{"compound": "PdPtTe2", "space_group": "P-3m1", "system": "-1.2% uniaxial strain along [1-100]", "method": "PET-OMAD-S (machine-learned potential)", "volume [Å³ per atom]": 21}
{"compound": "GeSi2O6", "space_group": "C222", "method": "DFT-PBE", "volume [Å³ per atom]": 15}